Computed values

LaMgFeSnO₆ in Pc; r2SCAN+U; mean spins with what they induce (Fe) 5 μB
Ca₂PbSnTe₄ in P4/mmm, 119Sn Mössbauer spectroscopy; r2SCAN+rVV10; isomer shift against CaSnO3 or SnO2 (Sn) 3.59 mm/s; quadrupole splitting (Sn) -0.08 mm/s; field gradient Vzz (Sn) 0.94 ×10²¹ V/m²; field gradient's asymmetry (Sn) 0.00
Na3Eu(CO3)3 in Ama2; DFT-r2SCAN; effective density of valence states at 300 K 1.8e+20 per cm³; distance to the next valence band of its spin 0.03 eV; distance to the valence top of the other spin 0.36 eV
V₃Fe in P4/mmm; DFT-r2SCAN; plasma frequency 5.13 eV; rms Fermi velocity 4.34 ×10⁵ m/s; resistivity times mean free path 9.18 ×10⁻¹⁶ Ω m²; lowest plasma frequency 4.79 eV; highest plasma frequency 5.76 eV; resistivity times mean free path along best axis 7.26 ×10⁻¹⁶ Ω m²
Rb₃La(PO₄)₂ in P3̄m1; DFT-r2SCAN; hole mass (in the ab plane) 8.7 m_e
Tl3Cd2SbO6 in C2/m; r2SCAN shifted to the HSE06 gap; calculated onset above band gap 0.78 eV; onset of direct absorption at 10 per μm 2.77 eV; direct absorption at 589 nm 0.39 per μm; efficiency of an ideal solar cell 0.5 μm thick by direct absorption 12.3 %
KZnGaBr₄ in P2₁/m; r2SCAN+rVV10; nearest neighbours (Zn–Br) 2.38 Å; nearest neighbours (Ga–Br) 3.06 Å; nearest neighbours (K–Br) 3.22 Å
CaYPd₄ in F4̄3m; DFT-r2SCAN; absorption of a small sphere in water (400 to 700 nm) 18 μm²/μm³; absorption of a small sphere in water (700 to 1350 nm) 5.1 μm²/μm³
CaCuNiF₆ in P4₂nm; r2SCAN+U; mean Bader charge (Ca) 1.69 e; mean Bader charge (Cu) 1.47 e; mean Bader charge (Ni) 1.51 e; mean Bader charge (F) -0.78 e
Ca2AsH in P4/nmm; DFT-r2SCAN; hole mass (in the ab plane) 1.4 m_e; hole mass (along c) 0.26 m_e
ScNi₄Cd in F4̄3m; DFT-r2SCAN; absorption of a small sphere in water (400 to 700 nm) 20 μm²/μm³; absorption of a small sphere in water (700 to 1350 nm) 3.6 μm²/μm³
Ca₂Ga₂O₅ in Ima2; DFT-HSE06; calculated least direct gap 4.02 eV; calculated band gap with spin-orbit coupling 4.02 eV
La₂InSb₄ in P4̄m2; r2SCAN+rVV10; reflectance (450 nm) 49 %; reflectance (550 nm) 45 %; reflectance (633 nm) 41 %; reflectance (650 nm) 40 %
LaIr₁₂B₆ in R3̄m, 193Ir Mössbauer spectroscopy; DFT-r2SCAN; mean isomer shift against Ir metal -0.33 mm/s
Zr₃Ir₄ in R3̄; DFT-r2SCAN; mean interband ε2 from 800 to 2500 nm 49
K3Sm(BO3)2 in Pnma; DFT-r2SCAN; electrons per atom (filled shells, K 3p) 6.0; band centre from the valence band top (filled shells, K 3p) -12.40 eV; electrons per atom (filled shells, Sm 5d) 1.2; band centre from the valence band top (filled shells, Sm 5d) -3.04 eV; electrons per atom (filled shells, B 2p) 1.1; band centre from the valence band top (filled shells, B 2p) -4.11 eV